First-principles data

With r²SCAN, we obtain for LaSeF in P-6m2, no. 187 a F<sub>vib</sub>(50 K) of 32 meV/atom, a F<sub>vib</sub>(100 K) of 28 meV/atom, a F<sub>vib</sub>(200 K) of 9 meV/atom, a F<sub>vib</sub>(298 K) of -21 meV/atom, a F<sub>vib</sub>(600 K) of -155 meV/atom and a F<sub>vib</sub>(1000 K) of -392 meV/atom.

Calculations on Sr2MnSbO6 in I4/m with r²SCAN+U yield a F<sub>vib</sub>(50 K) of 59 meV/atom, a F<sub>vib</sub>(100 K) of 58 meV/atom, a F<sub>vib</sub>(200 K) of 47 meV/atom, a F<sub>vib</sub>(298 K) of 29 meV/atom, a F<sub>vib</sub>(600 K) of -65 meV/atom and a F<sub>vib</sub>(1000 K) of -246 meV/atom.